First-principles data

Q: What does HSE06 ΔSCF on r2SCAN+rVV10 geometries give for a Br atom (bonded to Si of the surface) of reacted HBr (split into Br (on Si) and H (on C)) on bare 4H-SiC(11-20) (surface coverage 0.93 nm⁻²) (remark: not checked against measurements; other products may be lower)?
A: The Br 3d5/2 core-electron binding energy shift (ΔCEBE) relative to Br bound to H in an isolated HBr molecule is -3.23 eV.

Q: What does r2SCAN molecular dynamics give for the recoil ejection of HfF from the surface of initially bare amorphous HfO2, then modified (O replaced by 2 F: 10.0 per nm²) (kick along the outward normal to the group HfF as a whole with ligands that it shared with its neighbours, which has 5 Hf-O, 2 Hf-F and 1 F-Hf bonds to the surface and whose Hf lies 3.97 Å below the highest atom, 1.19 nm² cell at 0 K, one trajectory after a recoil of 21.07 eV) (remark: may be off, as the trajectory didn't conserve energy well; a learned potential made the glass)?
A: The ΔE_pot(t = 13.11 fs) is 2.39 eV, the ΔE_pot(t = 23.89 fs) is 4.41 eV, the ΔE_pot(t = 38.15 fs) is 6.34 eV, the ΔE_pot(t = 53.73 fs) is 7.50 eV, the ΔE_pot(t = 71.16 fs) is 8.82 eV and the ΔE_pot(t = 87.93 fs) is 9.57 eV.

Task: estimate the HSE result for a fluorine atom occupying an oxygen lattice site complexed with a nitrogen atom occupying an oxygen lattice site in m-zirconium oxide (charge -1, spin 1/2, on the O site with 4 Zr at a mean 2.21 Å and the O site with 3 Zr at a mean 2.09 Å, about C1 symmetry, nucleus: Zr with 7 O at 2.05 to 2.30 Å, 3.3 Å from the atom with the most spin) (remark: not checked against measurements).
Answer: quadrupole interaction constant eQV_zz/h for zirconium-91 -21.3 MHz and asymmetry of the EFG tensor 0.39

Task: estimate the LDA result for a monolayer of Ga2SeTe2 adopting the α-In2Se3 structure, layer sequence Te–Ga–Se–Ga–Te from top to bottom (with sixfold metals and the middle anion centred (AbCaB), on the polar form's lattice) (remark: not checked against measurements; the gap closes away from the polar form, so it's sensitive to the k-mesh).
Answer: total energy minus that of the polar structure 507.99 meV per 5-atom cell